First-principles data

When a Ga atom (bonded to 5 O; 3.24 Å from the defect) at interstitial H (charge -1; as H on metal; nearest metals Ga at 1.6 Å, Zn at 2.4 Å, Ga at 3.0 Å, Ga at 3.2 Å and Zn at 3.3 Å) in amorphous Ga-Zn oxide (Ga:Zn = 1:1) is calculated with HSE06 on r2SCAN geometries (remark: such values missed their lab check; a learned potential made the glass; usually not the lowest form at this charge), the ⁷¹Ga QCC (C_Q) is 24.6 MHz.